RbFeF₆ in R3̄m, no. 166 was studied in r2SCAN, where its magnetic moment equals 0.38 μ_B/atom.